Relaxed structures from a DFT study of H at the Σ7 (111) twist grain boundary in fcc Cu

They can include metastable forms and reference structures, such as a clean host or a free molecule. Learned potentials proposed many of the starting structures, and made any amorphous part.

A periodic cell (Cu273H), relaxed in r2SCAN with the first 42 atoms held:
274
Lattice="10.0342 5.7932 0 -10.0342 5.7932 0 0.9193 1.8469 27.0566" pbc="T T T"
Cu -2.649 2.04 0.041
Cu -4.966 2.892 0.038
Cu 1.723 2.892 0.038
Cu -0.711 3.716 0.015
Cu 5.978 3.716 0.015
Cu -7.898 6.226 0.034
Cu -1.209 6.226 0.034
Cu 5.481 6.226 0.034
Cu -5.994 7.833 0.041
Cu 0.696 7.833 0.041
Cu -1.621 8.685 0.038
Cu 2.634 9.509 0.015
Cu -0.296 1.278 0.087
Cu -3.052 4.601 0.088
Cu 3.637 4.601 0.088
Cu -5.489 5.315 0.107
Cu 1.201 5.315 0.107
Cu 7.89 5.315 0.107
Cu -3.64 7.071 0.087
Cu 3.049 7.071 0.087
Cu 0.293 10.394 0.088
Cu 1.228 2.668 24.914
Cu -2.705 5.989 24.91
Cu 3.984 5.988 24.91
Cu -4.551 7.746 24.891
Cu 2.138 7.746 24.891
Cu 8.828 7.746 24.891
Cu -2.117 8.461 24.914
Cu 4.572 8.461 24.914
Cu 0.64 11.782 24.91
Cu 3.565 3.552 24.982
Cu -0.69 4.374 24.962
Cu -5.063 5.232 24.956
Cu 1.626 5.232 24.956
Cu -6.964 6.836 24.963
Cu -0.274 6.836 24.963
Cu 6.415 6.836 24.963
Cu 0.22 9.345 24.982
Cu 6.91 9.345 24.982
Cu -4.034 10.167 24.962
Cu 2.655 10.167 24.962
Cu -1.718 11.024 24.956
Cu 2.63 1.784 2.12
Cu 0.248 2.629 2.111
Cu -2.141 3.432 2.108
Cu 4.548 3.432 2.108
Cu -4.524 4.263 2.134
Cu 2.165 4.263 2.135
Cu -6.942 5.095 2.115
Cu -0.253 5.094 2.115
Cu 6.436 5.094 2.114
Cu -9.318 5.94 2.13
Cu -2.629 5.939 2.13
Cu 4.061 5.94 2.13
Cu -5.024 6.747 2.132
Cu 1.665 6.747 2.133
Cu 8.354 6.747 2.132
Cu -0.715 7.577 2.119
Cu 5.974 7.577 2.119
Cu -3.097 8.422 2.111
Cu 3.592 8.422 2.111
Cu 1.204 9.225 2.108
Cu -1.179 10.056 2.134
Cu 1.194 1.51 4.183
Cu -1.193 2.333 4.18
Cu -3.58 3.157 4.183
Cu 3.109 3.157 4.185
Cu -5.974 3.991 4.183
Cu 0.715 3.991 4.183
Cu -1.677 4.814 4.179
Cu 5.013 4.814 4.179
Cu -4.063 5.643 4.189
Cu 2.628 5.643 4.191
Cu 9.317 5.644 4.189
Cu -6.454 6.469 4.185
Cu 0.235 6.468 4.184
Cu 6.924 6.468 4.183
Cu -2.152 7.303 4.181
Cu 4.538 7.304 4.183
Cu -4.538 8.127 4.18
Cu 2.152 8.127 4.181
Cu -0.235 8.95 4.183
Cu -2.63 9.784 4.181
Cu 1.668 10.608 4.179
Cu -0.244 1.226 6.245
Cu 1.666 2.879 6.247
Cu -0.724 3.708 6.244
Cu -3.113 4.532 6.245
Cu 3.577 4.533 6.247
Cu -5.501 5.363 6.249
Cu 1.189 5.363 6.249
Cu 7.878 5.362 6.246
Cu -7.89 6.19 6.243
Cu -1.202 6.189 6.242
Cu 5.487 6.19 6.242
Cu -3.59 7.018 6.244
Cu 3.1 7.02 6.246
Cu -5.977 7.844 6.248
Cu 0.712 7.844 6.247
Cu 7.4 7.843 6.245
Cu -1.679 8.673 6.243
Cu 5.011 8.672 6.246
Cu -4.069 9.501 6.243
Cu 2.621 9.502 6.244
Cu 0.233 10.327 6.245
Cu 0.223 2.602 8.309
Cu -2.165 3.425 8.309
Cu 4.527 3.425 8.312
Cu -4.551 4.249 8.308
Cu 2.139 4.249 8.31
Cu -6.937 5.084 8.311
Cu -0.248 5.083 8.307
Cu 6.441 5.085 8.302
Cu -2.64 5.907 8.302
Cu 4.049 5.909 8.302
Cu -5.025 6.737 8.313
Cu 1.665 6.739 8.313
Cu 8.353 6.738 8.309
Cu -7.416 7.562 8.31
Cu -0.728 7.561 8.306
Cu 5.961 7.561 8.309
Cu -3.122 8.394 8.303
Cu 3.568 8.396 8.308
Cu 1.182 9.22 8.31
Cu -1.205 10.043 8.305
Cu 0.707 11.703 8.301
Cu 1.169 1.499 10.357
Cu -1.218 2.328 10.38
Cu -3.608 3.131 10.38
Cu 3.087 3.131 10.382
Cu 0.704 3.975 10.374
Cu -1.679 4.799 10.357
Cu 5.01 4.806 10.357
Cu -4.074 5.61 10.364
Cu 2.616 5.615 10.364
Cu -6.449 6.458 10.38
Cu 0.239 6.456 10.374
Cu 6.928 6.46 10.375
Cu -2.179 7.284 10.353
Cu 4.51 7.292 10.358
Cu -4.559 8.116 10.384
Cu 2.13 8.121 10.386
Cu -0.258 8.922 10.374
Cu -2.645 9.768 10.36
Cu 4.047 9.77 10.375
Cu 1.664 10.598 10.363
Cu -0.728 11.41 10.356
Cu -3.065 4.475 12.407
Cu 3.621 4.48 12.406
Cu 7.856 5.352 12.44
Cu -7.91 6.236 12.388
Cu -1.21 6.225 12.381
Cu 5.473 6.235 12.384
Cu -3.65 6.945 12.413
Cu 3.049 6.95 12.412
Cu 9.732 6.976 12.399
Cu -1.756 8.617 12.43
Cu -4.069 9.507 12.44
Cu 0.291 10.283 12.407
Cu 1.613 2.869 12.46
Cu -0.703 3.725 12.45
Cu -5.493 5.33 12.463
Cu 1.2 5.329 12.459
Cu -5.994 7.834 12.48
Cu 0.715 7.828 12.473
Cu 7.388 7.841 12.48
Cu 4.952 8.661 12.46
Cu 2.64 9.515 12.456
H -1.222 9.969 13.435
Cu 0.292 1.65 14.636
Cu 2.648 2.405 14.598
Cu -1.729 3.262 14.592
Cu 0.705 4.08 14.57
Cu -3.643 4.961 14.64
Cu 3.051 4.964 14.64
Cu -5.49 6.582 14.591
Cu 1.206 6.581 14.588
Cu 7.895 6.605 14.602
Cu -3.068 7.426 14.647
Cu 3.637 7.432 14.642
Cu -0.697 8.17 14.607
Cu 5.99 8.198 14.599
Cu -5.073 9.048 14.591
Cu 1.631 9.036 14.601
Cu -2.653 9.872 14.589
Cu 4.054 9.867 14.574
Cu -1.211 5.683 14.665
Cu 5.485 5.683 14.666
Cu -0.255 10.777 14.688
Cu 2.148 11.472 14.668
Cu -0.256 3.004 16.668
Cu 2.134 3.805 16.664
Cu -2.172 4.636 16.694
Cu 4.518 4.633 16.693
Cu -6.441 5.463 16.679
Cu 0.245 5.467 16.675
Cu 6.941 5.468 16.677
Cu -4.07 6.308 16.691
Cu 2.624 6.309 16.686
Cu 9.312 6.317 16.699
Cu -8.363 7.119 16.69
Cu -1.676 7.122 16.694
Cu 5.019 7.119 16.693
Cu -5.983 7.947 16.678
Cu 0.709 7.949 16.679
Cu 7.397 7.954 16.684
Cu -3.599 8.793 16.67
Cu 3.096 8.79 16.674
Cu -1.207 9.595 16.686
Cu 5.481 9.597 16.67
Cu 1.18 10.424 16.705
Cu 1.181 2.713 18.739
Cu 3.568 3.536 18.746
Cu -0.727 4.37 18.745
Cu 5.963 4.37 18.745
Cu -5.023 5.194 18.746
Cu 1.666 5.195 18.741
Cu -6.937 6.847 18.747
Cu -0.248 6.849 18.748
Cu 6.444 6.848 18.748
Cu -4.551 7.683 18.742
Cu 2.14 7.682 18.743
Cu 8.829 7.684 18.746
Cu -2.165 8.506 18.748
Cu 4.528 8.506 18.744
Cu 2.62 10.161 18.748
Cu -3.121 3.539 18.751
Cu -2.639 6.023 18.752
Cu 4.052 6.022 18.75
Cu 0.226 9.328 18.756
Cu -1.678 10.989 18.751
Cu 0.708 11.816 18.756
Cu -1.688 3.264 20.813
Cu 0.706 4.096 20.807
Cu -3.597 4.92 20.817
Cu 3.093 4.919 20.814
Cu -1.21 5.744 20.813
Cu 5.48 5.744 20.813
Cu -5.513 6.578 20.808
Cu 1.177 6.578 20.808
Cu 7.867 6.579 20.811
Cu -3.123 7.403 20.807
Cu 3.568 7.403 20.805
Cu 10.258 7.404 20.807
Cu -7.426 8.231 20.812
Cu -0.737 8.23 20.816
Cu 5.955 8.231 20.814
Cu -5.033 9.057 20.811
Cu 1.658 9.055 20.815
Cu -2.639 9.89 20.811
Cu 4.051 9.889 20.81
Cu -0.251 10.712 20.819
Cu 2.136 11.536 20.814
Cu -0.242 2.999 22.862
Cu 2.139 3.829 22.888
Cu -2.16 4.632 22.886
Cu 4.529 4.632 22.886
Cu 0.221 5.477 22.876
Cu 6.91 5.477 22.878
Cu -4.088 6.307 22.864
Cu 2.602 6.307 22.863
Cu -8.382 7.116 22.868
Cu -1.693 7.115 22.869
Cu 4.997 7.115 22.868
Cu -6.006 7.96 22.88
Cu 0.684 7.959 22.882
Cu 7.374 7.96 22.883
Cu -3.588 8.792 22.863
Cu 3.103 8.791 22.863
Cu -1.205 9.622 22.89
Cu 5.484 9.622 22.888
Cu 1.185 10.425 22.887
Cu 3.566 11.27 22.877
Cu -0.743 12.1 22.865

A periodic cell (Cu272H), relaxed in r2SCAN with the first 42 atoms held:
273
Lattice="10.0342 5.7932 0 -10.0342 5.7932 0 0.9193 1.8469 27.0566" pbc="T T T"
Cu -2.649 2.04 0.041
Cu -4.966 2.892 0.038
Cu 1.723 2.892 0.038
Cu -0.711 3.716 0.015
Cu 5.978 3.716 0.015
Cu -7.898 6.226 0.034
Cu -1.209 6.226 0.034
Cu 5.481 6.226 0.034
Cu -5.994 7.833 0.041
Cu 0.696 7.833 0.041
Cu -1.621 8.685 0.038
Cu 2.634 9.509 0.015
Cu -0.296 1.278 0.087
Cu -3.052 4.601 0.088
Cu 3.637 4.601 0.088
Cu -5.489 5.315 0.107
Cu 1.201 5.315 0.107
Cu 7.89 5.315 0.107
Cu -3.64 7.071 0.087
Cu 3.049 7.071 0.087
Cu 0.293 10.394 0.088
Cu 1.228 2.668 24.914
Cu -2.705 5.989 24.91
Cu 3.984 5.988 24.91
Cu -4.551 7.746 24.891
Cu 2.138 7.746 24.891
Cu 8.828 7.746 24.891
Cu -2.117 8.461 24.914
Cu 4.572 8.461 24.914
Cu 0.64 11.782 24.91
Cu 3.565 3.552 24.982
Cu -0.69 4.374 24.962
Cu -5.063 5.232 24.956
Cu 1.626 5.232 24.956
Cu -6.964 6.836 24.963
Cu -0.274 6.836 24.963
Cu 6.415 6.836 24.963
Cu 0.22 9.345 24.982
Cu 6.91 9.345 24.982
Cu -4.034 10.167 24.962
Cu 2.655 10.167 24.962
Cu -1.718 11.024 24.956
Cu 2.631 1.768 2.124
Cu 0.25 2.612 2.116
Cu -2.139 3.416 2.11
Cu 4.549 3.416 2.11
Cu -4.523 4.247 2.136
Cu 2.166 4.246 2.137
Cu -6.941 5.079 2.12
Cu -0.25 5.079 2.118
Cu 6.438 5.078 2.115
Cu -9.316 5.924 2.136
Cu -2.627 5.923 2.134
Cu 4.062 5.924 2.131
Cu -5.023 6.731 2.137
Cu 1.667 6.733 2.135
Cu 8.357 6.732 2.136
Cu -0.714 7.562 2.123
Cu 5.976 7.561 2.12
Cu -3.096 8.406 2.115
Cu 3.593 8.407 2.115
Cu 1.204 9.211 2.112
Cu -1.178 10.041 2.137
Cu 1.197 1.479 4.195
Cu -1.188 2.301 4.188
Cu -3.577 3.126 4.186
Cu 3.111 3.125 4.191
Cu -5.972 3.961 4.189
Cu 0.72 3.959 4.19
Cu -1.672 4.781 4.185
Cu 5.015 4.783 4.18
Cu -4.061 5.611 4.197
Cu 2.63 5.614 4.192
Cu 9.32 5.613 4.198
Cu -6.454 6.437 4.195
Cu 0.237 6.44 4.189
Cu 6.927 6.437 4.186
Cu -2.151 7.271 4.189
Cu 4.541 7.273 4.185
Cu -4.538 8.094 4.187
Cu 2.154 8.099 4.187
Cu -0.233 8.921 4.191
Cu -2.628 9.753 4.185
Cu 1.671 10.578 4.191
Cu 3.58 4.488 6.249
Cu -1.198 6.143 6.249
Cu 5.491 6.144 6.244
Cu 3.104 6.975 6.249
Cu 7.406 7.797 6.25
Cu 5.016 8.627 6.248
Cu -4.067 9.455 6.247
Cu -0.237 1.178 6.263
Cu 1.672 2.832 6.262
Cu -0.715 3.658 6.256
Cu -3.106 4.484 6.251
Cu -5.5 5.316 6.264
Cu 1.193 5.319 6.251
Cu 7.881 5.316 6.253
Cu -7.888 6.144 6.267
Cu -3.591 6.971 6.257
Cu -5.978 7.796 6.263
Cu 0.715 7.803 6.258
Cu -1.678 8.628 6.25
Cu 2.624 9.46 6.259
Cu 0.237 10.284 6.263
Cu 0.238 2.533 8.337
Cu -2.153 3.358 8.318
Cu 4.528 3.365 8.315
Cu -4.543 4.188 8.313
Cu 2.144 4.193 8.314
Cu -6.937 5.027 8.342
Cu -0.24 5.021 8.313
Cu 6.443 5.023 8.309
Cu -2.636 5.845 8.308
Cu 4.054 5.85 8.306
Cu -5.031 6.674 8.337
Cu 1.67 6.681 8.315
Cu 8.36 6.676 8.319
Cu -7.415 7.497 8.345
Cu -0.726 7.503 8.312
Cu 5.967 7.502 8.309
Cu -3.122 8.333 8.313
Cu 3.575 8.337 8.311
Cu 1.188 9.167 8.335
Cu -1.204 9.983 8.313
Cu 0.715 11.641 8.342
Cu 1.193 1.396 10.439
Cu -1.196 2.24 10.402
Cu -3.594 3.058 10.381
Cu 3.087 3.063 10.385
Cu 0.716 3.899 10.385
Cu -1.67 4.722 10.361
Cu 5.011 4.727 10.362
Cu -4.068 5.539 10.373
Cu 2.624 5.543 10.37
Cu -6.474 6.377 10.447
Cu 0.245 6.386 10.372
Cu 6.935 6.388 10.372
Cu -2.18 7.214 10.362
Cu 4.519 7.218 10.359
Cu -4.562 8.04 10.394
Cu 2.139 8.042 10.388
Cu -0.259 8.85 10.382
Cu -2.639 9.698 10.372
Cu 4.059 9.696 10.374
Cu 1.676 10.534 10.433
Cu -0.723 11.328 10.375
Cu -3.055 4.391 12.419
Cu 3.622 4.384 12.426
Cu -1.206 6.139 12.368
Cu 5.485 6.138 12.37
Cu 9.754 6.837 12.44
Cu -3.644 6.862 12.433
Cu 3.066 6.853 12.426
Cu -4.035 9.426 12.441
Cu 2.666 9.399 12.441
Cu 0.267 10.16 12.429
Cu 1.606 2.767 12.467
Cu -0.684 3.628 12.451
Cu -5.484 5.261 12.458
Cu 1.204 5.273 12.461
Cu 7.887 5.272 12.455
Cu -6.006 7.765 12.47
Cu 0.705 7.763 12.469
Cu 7.393 7.77 12.475
Cu -1.745 8.572 12.454
Cu 4.963 8.578 12.453
Cu -7.907 6.082 12.812
Cu 0.279 1.737 14.612
Cu 2.652 2.5 14.587
Cu -1.749 3.332 14.59
Cu 0.703 4.14 14.58
Cu -3.642 5.038 14.616
Cu 3.064 5.05 14.625
Cu -5.48 6.623 14.559
Cu 1.205 6.64 14.588
Cu 7.901 6.629 14.589
Cu -3.053 7.516 14.626
Cu 3.616 7.524 14.624
Cu -0.675 8.294 14.591
Cu 5.997 8.264 14.599
Cu -5.065 9.127 14.584
Cu 1.614 9.173 14.578
Cu -2.631 9.933 14.57
Cu 4.018 9.934 14.554
Cu -0.236 10.877 14.61
Cu -1.204 5.769 14.681
Cu 5.488 5.771 14.684
H -6.95 6.87 15.598
Cu -6.464 5.505 16.644
Cu -1.199 9.674 16.646
Cu 5.468 9.664 16.646
Cu -0.256 3.055 16.661
Cu 2.131 3.88 16.667
Cu -2.172 4.689 16.688
Cu 4.514 4.686 16.691
Cu 0.244 5.529 16.679
Cu 6.935 5.524 16.681
Cu -4.05 6.364 16.677
Cu 2.624 6.371 16.683
Cu 9.314 6.374 16.671
Cu -8.383 7.172 16.666
Cu -1.666 7.194 16.685
Cu 5.007 7.18 16.69
Cu -5.972 8.006 16.679
Cu 0.716 8.014 16.664
Cu 7.388 8.005 16.674
Cu -3.597 8.852 16.664
Cu 3.081 8.855 16.655
Cu 1.174 10.494 16.655
Cu 1.181 2.757 18.732
Cu -3.126 3.584 18.738
Cu 3.567 3.578 18.743
Cu -0.727 4.412 18.74
Cu 5.961 4.414 18.745
Cu -5.027 5.244 18.727
Cu 1.665 5.241 18.744
Cu -2.635 6.07 18.744
Cu 4.049 6.067 18.748
Cu -6.942 6.89 18.749
Cu -0.246 6.897 18.742
Cu 6.438 6.894 18.745
Cu -4.55 7.726 18.736
Cu 2.139 7.726 18.739
Cu 8.823 7.727 18.737
Cu -2.161 8.559 18.733
Cu 4.523 8.554 18.735
Cu 0.223 9.375 18.736
Cu 2.615 10.21 18.722
Cu -1.681 11.035 18.738
Cu 0.707 11.86 18.729
Cu -1.692 3.294 20.807
Cu 0.704 4.125 20.805
Cu 3.093 4.948 20.812
Cu -3.599 4.951 20.806
Cu -1.21 5.774 20.807
Cu 5.479 5.774 20.81
Cu -5.513 6.608 20.804
Cu 1.176 6.608 20.808
Cu 7.864 6.609 20.806
Cu -3.121 7.436 20.798
Cu 3.567 7.434 20.802
Cu 10.256 7.433 20.796
Cu -7.428 8.261 20.811
Cu -0.736 8.262 20.809
Cu 5.951 8.262 20.81
Cu -5.033 9.086 20.81
Cu 1.656 9.089 20.8
Cu -2.64 9.92 20.807
Cu 4.047 9.922 20.798
Cu -0.252 10.745 20.803
Cu 2.132 11.566 20.804
Cu -0.244 3.013 22.859
Cu 2.138 3.844 22.887
Cu -2.162 4.648 22.882
Cu 4.529 4.647 22.885
Cu 0.22 5.492 22.875
Cu 6.91 5.492 22.875
Cu -4.087 6.322 22.86
Cu 2.602 6.322 22.862
Cu -8.383 7.13 22.864
Cu -1.693 7.131 22.864
Cu 4.996 7.131 22.866
Cu -6.006 7.974 22.88
Cu 0.685 7.976 22.877
Cu 7.373 7.975 22.88
Cu -3.588 8.807 22.862
Cu 3.101 8.808 22.859
Cu -1.205 9.637 22.884
Cu 5.482 9.638 22.884
Cu 1.183 10.441 22.881
Cu 3.564 11.286 22.873
Cu -0.743 12.115 22.86

A periodic cell (Cu273H), relaxed in r2SCAN with the first 42 atoms held:
274
Lattice="10.0342 5.7932 0 -10.0342 5.7932 0 0.9193 1.8469 27.0566" pbc="T T T"
Cu -2.649 2.04 0.041
Cu -4.966 2.892 0.038
Cu 1.723 2.892 0.038
Cu -0.711 3.716 0.015
Cu 5.978 3.716 0.015
Cu -7.898 6.226 0.034
Cu -1.209 6.226 0.034
Cu 5.481 6.226 0.034
Cu -5.994 7.833 0.041
Cu 0.696 7.833 0.041
Cu -1.621 8.685 0.038
Cu 2.634 9.509 0.015
Cu -0.296 1.278 0.087
Cu -3.052 4.601 0.088
Cu 3.637 4.601 0.088
Cu -5.489 5.315 0.107
Cu 1.201 5.315 0.107
Cu 7.89 5.315 0.107
Cu -3.64 7.071 0.087
Cu 3.049 7.071 0.087
Cu 0.293 10.394 0.088
Cu 1.228 2.668 24.914
Cu -2.705 5.989 24.91
Cu 3.984 5.988 24.91
Cu -4.551 7.746 24.891
Cu 2.138 7.746 24.891
Cu 8.828 7.746 24.891
Cu -2.117 8.461 24.914
Cu 4.572 8.461 24.914
Cu 0.64 11.782 24.91
Cu 3.565 3.552 24.982
Cu -0.69 4.374 24.962
Cu -5.063 5.232 24.956
Cu 1.626 5.232 24.956
Cu -6.964 6.836 24.963
Cu -0.274 6.836 24.963
Cu 6.415 6.836 24.963
Cu 0.22 9.345 24.982
Cu 6.91 9.345 24.982
Cu -4.034 10.167 24.962
Cu 2.655 10.167 24.962
Cu -1.718 11.024 24.956
Cu 2.634 1.784 2.119
Cu 0.252 2.629 2.111
Cu -2.137 3.432 2.108
Cu 4.552 3.433 2.108
Cu -4.519 4.263 2.134
Cu 2.169 4.263 2.133
Cu -6.938 5.095 2.114
Cu -0.248 5.095 2.115
Cu 6.441 5.095 2.115
Cu -9.314 5.94 2.13
Cu -2.624 5.94 2.129
Cu 4.065 5.94 2.13
Cu -5.02 6.748 2.132
Cu 1.67 6.748 2.133
Cu 8.359 6.748 2.134
Cu -0.71 7.578 2.119
Cu 5.98 7.577 2.12
Cu -3.092 8.423 2.11
Cu 3.597 8.422 2.11
Cu 1.208 9.226 2.108
Cu -1.175 10.057 2.134
Cu 1.202 1.511 4.183
Cu -1.184 2.334 4.182
Cu -3.571 3.158 4.184
Cu 3.117 3.158 4.182
Cu -5.965 3.991 4.181
Cu 0.724 3.991 4.183
Cu -1.668 4.815 4.179
Cu 5.021 4.815 4.18
Cu -4.053 5.644 4.188
Cu 2.636 5.643 4.189
Cu 9.325 5.644 4.191
Cu -6.446 6.469 4.182
Cu 0.243 6.469 4.183
Cu 6.933 6.469 4.186
Cu -2.142 7.305 4.181
Cu 4.548 7.304 4.183
Cu -4.529 8.129 4.178
Cu 2.162 8.127 4.179
Cu -0.227 8.951 4.184
Cu -2.621 9.785 4.183
Cu 1.677 10.608 4.18
Cu -0.232 1.227 6.248
Cu 1.678 2.881 6.245
Cu -0.712 3.711 6.245
Cu -3.099 4.535 6.246
Cu 3.59 4.533 6.246
Cu -5.487 5.362 6.243
Cu 1.201 5.364 6.246
Cu -7.878 6.19 6.242
Cu -1.189 6.192 6.242
Cu 5.502 6.19 6.245
Cu -3.575 7.022 6.24
Cu 3.114 7.019 6.243
Cu -5.966 7.846 6.242
Cu 0.727 7.846 6.244
Cu 7.415 7.845 6.249
Cu -1.665 8.676 6.246
Cu 5.025 8.673 6.247
Cu -4.056 9.503 6.245
Cu 2.635 9.502 6.244
Cu 0.247 10.328 6.247
Cu 7.892 5.364 6.25
Cu 0.239 2.606 8.309
Cu -2.148 3.428 8.314
Cu 4.54 3.427 8.311
Cu -4.536 4.25 8.31
Cu 2.152 4.255 8.307
Cu -6.919 5.083 8.304
Cu -0.231 5.088 8.306
Cu 6.461 5.085 8.31
Cu -2.621 5.913 8.301
Cu 4.069 5.909 8.302
Cu -5.008 6.74 8.297
Cu 1.683 6.741 8.308
Cu 8.372 6.74 8.316
Cu -7.401 7.568 8.306
Cu -0.704 7.566 8.304
Cu 5.98 7.562 8.312
Cu -3.101 8.396 8.308
Cu 3.586 8.392 8.305
Cu 1.2 9.221 8.31
Cu -1.186 10.045 8.312
Cu 0.723 11.705 8.305
Cu 1.183 1.503 10.362
Cu -1.195 2.328 10.388
Cu -3.584 3.13 10.389
Cu 3.095 3.146 10.379
Cu 0.718 3.982 10.374
Cu -1.655 4.807 10.364
Cu 5.033 4.809 10.364
Cu -4.032 5.596 10.351
Cu 2.637 5.619 10.361
Cu -6.465 6.455 10.353
Cu 0.268 6.461 10.373
Cu 6.952 6.46 10.381
Cu -2.136 7.296 10.352
Cu 4.534 7.287 10.358
Cu -4.529 8.148 10.372
Cu 2.151 8.119 10.383
Cu -0.233 8.929 10.381
Cu -2.618 9.773 10.38
Cu 4.063 9.758 10.372
Cu 1.685 10.597 10.363
Cu -0.708 11.408 10.367
H -5.033 6.723 11.441
Cu -3.015 4.466 12.426
Cu 3.653 4.494 12.41
Cu -7.897 6.233 12.392
Cu -1.168 6.232 12.382
Cu 5.505 6.247 12.39
Cu -3.57 6.948 12.437
Cu 3.069 6.955 12.406
Cu 9.754 6.952 12.411
Cu 0.299 10.27 12.414
Cu 1.635 2.87 12.458
Cu -0.673 3.71 12.457
Cu -5.469 5.307 12.499
Cu 1.226 5.331 12.461
Cu 7.914 5.332 12.467
Cu 0.726 7.841 12.479
Cu 7.414 7.834 12.484
Cu -5.988 7.864 12.514
Cu -1.713 8.663 12.457
Cu 4.977 8.665 12.457
Cu -4.026 9.533 12.466
Cu 2.657 9.513 12.454
Cu 0.268 1.646 14.647
Cu 2.629 2.399 14.608
Cu -1.745 3.256 14.591
Cu 0.688 4.08 14.573
Cu -3.667 4.967 14.637
Cu 3.028 4.961 14.637
Cu -5.512 6.583 14.622
Cu 1.181 6.581 14.59
Cu 7.874 6.582 14.595
Cu 3.611 7.433 14.647
Cu -0.714 8.19 14.601
Cu 5.976 8.19 14.602
Cu -5.087 9.049 14.599
Cu 1.599 9.047 14.59
Cu -2.651 9.872 14.578
Cu 4.032 9.864 14.582
Cu -0.312 10.757 14.638
Cu -1.239 5.682 14.664
Cu 5.459 5.678 14.667
Cu -3.083 7.445 14.67
Cu 2.119 11.472 14.67
Cu -0.271 2.999 16.671
Cu 2.118 3.804 16.668
Cu -2.19 4.632 16.693
Cu 4.499 4.634 16.696
Cu -6.462 5.461 16.686
Cu 0.227 5.465 16.673
Cu 6.917 5.466 16.677
Cu -4.083 6.307 16.7
Cu 2.605 6.307 16.687
Cu 9.296 6.308 16.688
Cu -8.378 7.117 16.695
Cu -1.687 7.118 16.698
Cu 5 7.119 16.693
Cu -5.998 7.949 16.69
Cu 0.693 7.945 16.679
Cu 7.383 7.947 16.679
Cu -3.617 8.797 16.681
Cu 3.073 8.79 16.671
Cu -1.225 9.596 16.668
Cu 5.465 9.596 16.669
Cu 1.156 10.424 16.694
Cu 1.17 2.712 18.742
Cu -3.133 3.535 18.748
Cu -0.739 4.368 18.744
Cu 5.949 4.37 18.749
Cu -5.036 5.193 18.748
Cu 1.653 5.194 18.742
Cu -0.259 6.846 18.749
Cu 6.43 6.848 18.748
Cu 2.127 7.681 18.744
Cu 8.817 7.681 18.743
Cu -2.175 8.506 18.745
Cu 4.513 8.507 18.742
Cu 0.212 9.327 18.748
Cu 2.605 10.16 18.748
Cu -1.692 10.987 18.743
Cu 3.556 3.537 18.751
Cu -2.649 6.02 18.755
Cu 4.038 6.022 18.751
Cu -6.95 6.846 18.752
Cu -4.562 7.682 18.751
Cu 0.694 11.813 18.751
Cu -1.697 3.262 20.811
Cu 0.697 4.096 20.808
Cu -3.605 4.918 20.817
Cu 3.084 4.919 20.816
Cu -1.217 5.742 20.814
Cu 5.471 5.744 20.813
Cu -5.521 6.577 20.812
Cu 1.169 6.577 20.809
Cu 7.857 6.577 20.808
Cu -3.129 7.402 20.808
Cu 3.559 7.403 20.805
Cu 10.249 7.403 20.805
Cu -7.434 8.23 20.816
Cu -0.745 8.23 20.815
Cu 5.944 8.231 20.814
Cu -5.042 9.056 20.814
Cu 1.647 9.055 20.813
Cu -2.648 9.889 20.81
Cu 4.041 9.889 20.81
Cu -0.261 10.711 20.815
Cu 2.126 11.535 20.814
Cu -0.247 2.998 22.862
Cu 2.135 3.829 22.889
Cu -2.164 4.631 22.886
Cu 4.525 4.632 22.886
Cu 0.217 5.476 22.877
Cu 6.906 5.477 22.877
Cu -4.092 6.306 22.865
Cu 2.597 6.307 22.864
Cu -8.387 7.115 22.868
Cu -1.697 7.115 22.869
Cu 4.992 7.115 22.868
Cu -6.01 7.959 22.883
Cu 0.679 7.959 22.882
Cu 7.369 7.959 22.881
Cu -3.592 8.792 22.863
Cu 3.097 8.792 22.862
Cu -1.21 9.621 22.889
Cu 5.479 9.621 22.889
Cu 1.18 10.424 22.886
Cu 3.561 11.27 22.878
Cu -0.748 12.099 22.863
